Computed values

Task: estimate the r2SCAN+rVV10 result for ZrMo2O8 (P-31c).
Answer: interband spacing to the next-higher band at the electron band edge 0.00 eV, minimum energy spacing between the highest and second-highest valence bands near the band edge 0.00 eV, hole effective mass in the lightest direction 5.76 mₑ, effective hole mass mh* along the direction of largest mass 14.16 mₑ, energy separation between the VBM and the opposite-spin valence band edge 0.00 eV and splitting between the top two valence bands at the VBM 0.01 eV

Q: What does r2SCAN+rVV10 give for InAlSe3 (P61)?
A: The interband spacing to the next-higher band at the electron band edge is 0.34 eV, the minimum energy spacing between the highest and second-highest valence bands near the band edge is 0.00 eV, the hole effective mass in the lightest direction is 0.75 mₑ, the effective hole mass mh* along the direction of largest mass is 4.22 mₑ, the energy separation between the VBM and the opposite-spin valence band edge is 0.00 eV and the splitting between the top two valence bands at the VBM is 0.06 eV.

Task: estimate the r2SCAN+rVV10 result for Ca1 S4 Y2 (Pnma, no. 62).
Answer: interband spacing to the next-higher band at the electron band edge 0.58 eV, minimum energy spacing between the highest and second-highest valence bands near the band edge 0.11 eV, hole effective mass in the lightest direction 0.37 mₑ, effective hole mass mh* along the direction of largest mass 2.84 mₑ, energy separation between the VBM and the opposite-spin valence band edge 0.00 eV and splitting between the top two valence bands at the VBM 0.24 eV

Q: What does r2SCAN meta-GGA give for In3 O12 Sb5 (I-43m, no. 217)?
A: The interband spacing to the next-higher band at the electron band edge is 0.89 eV, the minimum energy spacing between the highest and second-highest valence bands near the band edge is 0.00 eV, the hole effective mass in the lightest direction is 4.30 mₑ, the effective hole mass mh* along the direction of largest mass is 4.30 mₑ, the energy separation between the VBM and the opposite-spin valence band edge is 0.00 eV and the splitting between the top two valence bands at the VBM is 0.29 eV.

Task: estimate the r2SCAN meta-GGA result for YAG (Y3Al5O12) (Ia-3d, no. 230).
Answer: interband spacing to the next-higher band at the electron band edge 0.28 eV, minimum energy spacing between the highest and second-highest valence bands near the band edge 0.00 eV, hole effective mass in the lightest direction 3.50 mₑ, effective hole mass mh* along the direction of largest mass 3.50 mₑ, energy separation between the VBM and the opposite-spin valence band edge 0.00 eV and splitting between the top two valence bands at the VBM 0.00 eV

Q: What does r2SCAN meta-GGA give for beta-HfMo2O8?
A: The interband spacing to the next-higher band at the electron band edge is 0.30 eV, the minimum energy spacing between the highest and second-highest valence bands near the band edge is 0.00 eV, the hole effective mass in the lightest direction is 2.48 mₑ, the effective hole mass mh* along the direction of largest mass is 7.01 mₑ, the energy separation between the VBM and the opposite-spin valence band edge is 0.00 eV and the splitting between the top two valence bands at the VBM is 0.06 eV.

Task: estimate the r2SCAN meta-GGA result for As3 Ge2 Mg2 P1 (C2, no. 5).
Answer: interband spacing to the next-higher band at the electron band edge 0.17 eV, minimum energy spacing between the highest and second-highest valence bands near the band edge 0.15 eV, hole effective mass in the lightest direction 0.26 mₑ, effective hole mass mh* along the direction of largest mass 0.57 mₑ, energy separation between the VBM and the opposite-spin valence band edge 0.00 eV and splitting between the top two valence bands at the VBM 0.22 eV

Q: What does r2SCAN meta-GGA give for In5 O12 Sc3 (Ia-3d, no. 230)?
A: The interband spacing to the next-higher band at the electron band edge is 1.59 eV, the minimum energy spacing between the highest and second-highest valence bands near the band edge is 0.00 eV, the hole effective mass in the lightest direction is 3.71 mₑ, the effective hole mass mh* along the direction of largest mass is 3.71 mₑ, the energy separation between the VBM and the opposite-spin valence band edge is 0.00 eV and the splitting between the top two valence bands at the VBM is 0.00 eV.

Task: estimate the r2SCAN+rVV10 result for Cs7 I3 O2 (Cmmm, no. 65).
Answer: interband spacing to the next-higher band at the electron band edge 0.15 eV, minimum energy spacing between the highest and second-highest valence bands near the band edge 0.01 eV, hole effective mass in the lightest direction 0.41 mₑ, energy separation between the VBM and the opposite-spin valence band edge 0.00 eV and splitting between the top two valence bands at the VBM 0.02 eV

Q: What does r2SCAN meta-GGA give for Sr5(PO4)3F (P63/m)?
A: The interband spacing to the next-higher band at the electron band edge is 1.29 eV, the minimum energy spacing between the highest and second-highest valence bands near the band edge is 0.00 eV, the hole effective mass in the lightest direction is 6.62 mₑ, the effective hole mass mh* along the direction of largest mass is 22.25 mₑ, the energy separation between the VBM and the opposite-spin valence band edge is 0.00 eV and the splitting between the top two valence bands at the VBM is 0.04 eV.

Task: estimate the r2SCAN+rVV10 result for Ag1 In1 Te4 Zn2 (I-42m, no. 121).
Answer: interband spacing to the next-higher band at the electron band edge 1.29 eV, minimum energy spacing between the highest and second-highest valence bands near the band edge 0.00 eV, hole effective mass in the lightest direction 0.46 mₑ, effective hole mass mh* along the direction of largest mass 0.54 mₑ, energy separation between the VBM and the opposite-spin valence band edge 0.00 eV and splitting between the top two valence bands at the VBM 0.00 eV

Task: estimate the r2SCAN meta-GGA result for YScS3 (Pnma).
Answer: interband spacing to the next-higher band at the electron band edge 0.00 eV, minimum energy spacing between the highest and second-highest valence bands near the band edge 0.10 eV, hole effective mass in the lightest direction 0.29 mₑ, effective hole mass mh* along the direction of largest mass 2.03 mₑ, energy separation between the VBM and the opposite-spin valence band edge 0.00 eV and splitting between the top two valence bands at the VBM 0.17 eV

Q: What does r2SCAN meta-GGA give for Al4CON2 (Pmn21)?
A: The interband spacing to the next-higher band at the electron band edge is 1.46 eV, the minimum energy spacing between the highest and second-highest valence bands near the band edge is 0.30 eV, the hole effective mass in the lightest direction is 1.01 mₑ, the effective hole mass mh* along the direction of largest mass is 1.90 mₑ, the energy separation between the VBM and the opposite-spin valence band edge is 0.00 eV and the splitting between the top two valence bands at the VBM is 0.47 eV.

Task: estimate the r2SCAN+rVV10 result for wurtzite-stannite Li2CdGeS4.
Answer: interband spacing to the next-higher band at the electron band edge 0.57 eV, minimum energy spacing between the highest and second-highest valence bands near the band edge 0.02 eV, hole effective mass in the lightest direction 0.73 mₑ, effective hole mass mh* along the direction of largest mass 4.30 mₑ, energy separation between the VBM and the opposite-spin valence band edge 0.00 eV and splitting between the top two valence bands at the VBM 0.09 eV

Q: What does r2SCAN+rVV10 give for double perovskite Cs2NaBiCl6?
A: The interband spacing to the next-higher band at the electron band edge is 0.96 eV, the minimum energy spacing between the highest and second-highest valence bands near the band edge is 0.57 eV, the hole effective mass in the lightest direction is 2.81 mₑ, the effective hole mass mh* along the direction of largest mass is 2.81 mₑ, the energy separation between the VBM and the opposite-spin valence band edge is 0.00 eV and the splitting between the top two valence bands at the VBM is 0.88 eV.

Task: estimate the r2SCAN+rVV10 result for scheelite-type SrMoO4 (I41/a).
Answer: interband spacing to the next-higher band at the electron band edge 0.30 eV, minimum energy spacing between the highest and second-highest valence bands near the band edge 0.00 eV, hole effective mass in the lightest direction 2.50 mₑ, effective hole mass mh* along the direction of largest mass 13.29 mₑ, energy separation between the VBM and the opposite-spin valence band edge 0.00 eV and splitting between the top two valence bands at the VBM 0.00 eV

Task: estimate the r2SCAN+rVV10 result for O6 Sn3 W1 (C2/c, no. 15).
Answer: interband spacing to the next-higher band at the electron band edge 0.23 eV, minimum energy spacing between the highest and second-highest valence bands near the band edge 0.00 eV, hole effective mass in the lightest direction 3.30 mₑ, effective hole mass mh* along the direction of largest mass 14.23 mₑ, energy separation between the VBM and the opposite-spin valence band edge 0.00 eV and splitting between the top two valence bands at the VBM 0.30 eV

Q: What does r2SCAN meta-GGA give for Bi1 Ir1 Se1 (P2_13, no. 198)?
A: The interband spacing to the next-higher band at the electron band edge is 0.04 eV, the minimum energy spacing between the highest and second-highest valence bands near the band edge is 0.25 eV, the hole effective mass in the lightest direction is 0.41 mₑ, the effective hole mass mh* along the direction of largest mass is 0.41 mₑ, the energy separation between the VBM and the opposite-spin valence band edge is 0.00 eV and the splitting between the top two valence bands at the VBM is 0.55 eV.

Task: estimate the r2SCAN+rVV10 result for 2H-CdI2.
Answer: interband spacing to the next-higher band at the electron band edge 2.76 eV, minimum energy spacing between the highest and second-highest valence bands near the band edge 0.00 eV, hole effective mass in the lightest direction 0.69 mₑ, effective hole mass mh* along the direction of largest mass 2.44 mₑ, energy separation between the VBM and the opposite-spin valence band edge 0.00 eV and splitting between the top two valence bands at the VBM 0.25 eV

Task: estimate the r2SCAN meta-GGA result for α-Bi2O2(SeO3).
Answer: interband spacing to the next-higher band at the electron band edge 0.36 eV, minimum energy spacing between the highest and second-highest valence bands near the band edge 0.10 eV, hole effective mass in the lightest direction 2.10 mₑ, effective hole mass mh* along the direction of largest mass 5.05 mₑ, energy separation between the VBM and the opposite-spin valence band edge 0.00 eV and splitting between the top two valence bands at the VBM 0.24 eV